First-principles data

formula	space group	system	functional	remark	result
Ca4PtBiO	I4mm	N substituting for O, 1 in 5	r²SCAN	-	lattice parameter a 4.649 angstrom; c lattice constant 15.96 angstrom; average bond length at the dopant site (5 nearest neighbors) 2.353 angstrom; atomic volume change ΔΩ/Ω_0 0.348 %
PtIr	P4/nmm, No. 129	-	r²SCAN	-	lattice parameter a 2.742 angstrom; c lattice constant 7.854 angstrom
h-InYO3	-	substitutional Ni impurity at the In site (Ni_In), 1 in 6	r²SCAN	-	lattice parameter a 6.238 angstrom; c lattice constant 12.20 angstrom; average bond length at the dopant site (5 nearest neighbors) 1.975 angstrom; atomic volume change ΔΩ/Ω_0 -2.157 %
PdMgF4	-	(010)-oriented film, about 13 Å thick ({110} on the underlying tetragonal axes)	GGA-PBEsol	-	lattice parameter a 3.376 angstrom; lattice parameter b 6.621 angstrom; ⟨d_NN⟩ 1.989 angstrom; thickness between the outermost atoms 12.28 angstrom
AgC2O2	P2_1/c, No. 14	-	GGA-PBEsol	-	lattice parameter a 3.296 angstrom; lattice parameter b 8.200 angstrom; c lattice constant 9.773 angstrom; β angle of the conventional unit cell 92.33 °
Ruddlesden-Popper Ba2SnO4	I4/mmm	Si substituting for O (next to 1 Sn), 1 in 20	HSE	-	lattice parameter a 4.203 angstrom; c lattice constant 13.58 angstrom; mean dopant–nearest-neighbour distance 2.489 angstrom; atomic volume change ΔΩ/Ω_0 4.930 %
Hf3Te2	I4/mmm, No. 139	substitutional Ti impurity at the Hf site (Ti_Hf) (10-fold site), 6.67% Ti	r²SCAN+D3(BJ)	-	lattice parameter a 3.677 angstrom; c lattice constant 18.11 angstrom; average bond length at the dopant site (10 nearest neighbors) 3.055 angstrom; atomic volume change ΔΩ/Ω_0 -0.818 %
Zn3BeTe4	P-43m, No. 215	-	r²SCAN	-	lattice parameter a 6.001 angstrom
Fe5B2Si	I4/mcm, No. 140	substitutional Pt impurity at the Si site (Pt_Si), 1 in 4	r²SCAN	-	lattice parameter a 5.596 angstrom; c lattice constant 10.36 angstrom; average bond length at the dopant site (10 nearest neighbors) 2.496 angstrom; atomic volume change ΔΩ/Ω_0 2.922 %
SnAg5	C2/m, No. 12	-	r²SCAN	-	lattice parameter a 5.120 angstrom; lattice parameter b 8.873 angstrom; c lattice constant 5.117 angstrom; D_calc 9.964 g/cm^3; ⟨d_NN⟩ 2.945 angstrom; β angle of the conventional unit cell 109.4 °
Ta2PdS6	C2/m	W substituting for Ta, 1 in 6	r²SCAN+D3(BJ)	-	lattice parameter a 11.87 angstrom; lattice parameter b 3.255 angstrom; c lattice constant 9.918 angstrom; average bond length at the dopant site (7 nearest neighbors) 2.455 angstrom; atomic volume change ΔΩ/Ω_0 -0.915 %
MgZn2WN4	I-42m	Sb substituting for Mg, 1 in 5	r²SCAN	-	lattice parameter a 4.773 angstrom; c lattice constant 8.891 angstrom; average bond length at the dopant site (4 nearest neighbors) 2.334 angstrom; atomic volume change ΔΩ/Ω_0 2.330 %
ZrHfCTe	P6_3mc, No. 186	substitutional I impurity at the Te site (I_Te), 1 in 8	r²SCAN	-	lattice parameter a 3.544 angstrom; c lattice constant 13.22 angstrom; average bond length at the dopant site (6 nearest neighbors) 3.009 angstrom; atomic volume change ΔΩ/Ω_0 0.490 %
Ga5N2As2Sb	R3m, No. 160	-	r²SCAN	-	lattice parameter a 3.734 angstrom; c lattice constant 47.20 angstrom
Ta2NbVN4	Pmm2	C substituting for N (next to 1 Nb, 3 Ta and 2 V), 1 in 16	r²SCAN	-	lattice parameter a 2.910 angstrom; lattice parameter b 5.645 angstrom; c lattice constant 5.029 angstrom; average bond length at the dopant site (6 nearest neighbors) 2.188 angstrom; atomic volume change ΔΩ/Ω_0 0.354 %
Pt2HfS3Se3	P3m1, No. 156	substitutional Bi impurity at the Se site (Bi_Se) (site 2 of 3), 1 in 12	r²SCAN+D3(BJ)	-	lattice parameter a 3.632 angstrom; c lattice constant 16.66 angstrom; average bond length at the dopant site (3 nearest neighbors) 3.021 angstrom; atomic volume change ΔΩ/Ω_0 0.767 %
Sn3TiS8	C2/m, No. 12	substitutional In impurity at the Sn site (In_Sn) (site 1 of 2), 1 in 6	r²SCAN+rVV10	-	lattice parameter a 23.79 angstrom; lattice parameter b 3.613 angstrom; c lattice constant 6.342 angstrom; average bond length at the dopant site (6 nearest neighbors) 2.602 angstrom; atomic volume change ΔΩ/Ω_0 -1.557 %
monoclinic WO3	P21/c	Co substituting for W (site 1 of 2), 1 in 8	GGA-PBEsol	-	lattice parameter a 7.618 angstrom; lattice parameter b 7.377 angstrom; c lattice constant 10.51 angstrom; average bond length at the dopant site (6 nearest neighbors) 1.865 angstrom; atomic volume change ΔΩ/Ω_0 -5.393 %
Ca2GeS4	P2_1, No. 4	-	HSE	-	lattice parameter a 6.562 angstrom; lattice parameter b 6.763 angstrom; c lattice constant 7.702 angstrom
half-Heusler NiMnSb	F-43m	Cu substituting for Ni, 1 in 8	GGA-PBEsol	-	lattice parameter a 5.846 angstrom; average bond length at the dopant site (8 nearest neighbors) 2.573 angstrom; atomic volume change ΔΩ/Ω_0 1.329 %
Zr2HfN	R-3m, No. 166	substitutional F impurity at the N site (F_N), 1 in 7	r²SCAN	-	lattice parameter a 3.244 angstrom; c lattice constant 23.66 angstrom; average bond length at the dopant site (6 nearest neighbors) 2.411 angstrom; atomic volume change ΔΩ/Ω_0 0.569 %
Fr4OCl2	I4/mmm, No. 139	substitutional F impurity at the O site (F_O), 1 in 5	r²SCAN	-	lattice parameter a 5.886 angstrom; c lattice constant 17.79 angstrom; average bond length at the dopant site (6 nearest neighbors) 3.014 angstrom; atomic volume change ΔΩ/Ω_0 0.094 %
Mn2Zn5	C2/c	-	r²SCAN	not the ground state	lattice parameter a 11.98 angstrom; lattice parameter b 4.703 angstrom; c lattice constant 7.072 angstrom; D_calc 7.300 g/cm^3; ⟨d_NN⟩ 2.676 angstrom; β angle of the conventional unit cell 94.06 °
ordered CsMg0.5Cd0.5As	P-4m2, No. 115	-	r²SCAN	-	lattice parameter a 4.642 angstrom; c lattice constant 8.772 angstrom; D_calc 4.853 g/cm^3; ⟨d_NN⟩ 3.063 angstrom; mean As–neighbor distance (4 nearest neighbors) 2.775 angstrom
BiCu3Ba2O6	P4/mmm, No. 123	-	r²SCAN	-	lattice parameter a 3.880 angstrom; c lattice constant 12.06 angstrom
ordered InP0.25As0.25Sb0.5	P-4m2, No. 115	-	r²SCAN	-	lattice parameter a 4.442 angstrom; c lattice constant 12.58 angstrom
InAg5	R3m, No. 160	substitutional Zn impurity at the In site (Zn_In), 1 in 4	r²SCAN	-	lattice parameter a 2.968 angstrom; c lattice constant 42.25 angstrom; average bond length at the dopant site (12 nearest neighbors) 2.942 angstrom; atomic volume change ΔΩ/Ω_0 -2.292 %
ordered HfSSe0.5Te0.5	Pm, No. 6	substitutional Y impurity at the Hf site (Y_Hf) (next to 2 S, 2 Se and 2 Te), 1 in 8	r²SCAN+D3(BJ)	-	lattice parameter a 6.415 angstrom; lattice parameter b 3.693 angstrom; c lattice constant 6.563 angstrom; average bond length at the dopant site (6 nearest neighbors) 2.837 angstrom; atomic volume change ΔΩ/Ω_0 1.862 %
AuV4C2S	P-6m2, No. 187	-	r²SCAN	-	lattice parameter a 3.042 angstrom; c lattice constant 11.79 angstrom
GaNb2C MAX phase	P6_3/mmc, No. 194	substitutional Hg impurity at the Ga site (Hg_Ga), 1 in 8	r²SCAN	-	lattice parameter a 3.148 angstrom; c lattice constant 13.65 angstrom; average bond length at the dopant site (12 nearest neighbors) 3.026 angstrom; atomic volume change ΔΩ/Ω_0 1.364 %
Cs4TlCl5	I4	-	HSE	-	lattice parameter a 10.95 angstrom; c lattice constant 7.005 angstrom
PdBaAsO5	C2/c, No. 15	-	r²SCAN	-	lattice parameter a 7.555 angstrom; lattice parameter b 9.644 angstrom; c lattice constant 6.962 angstrom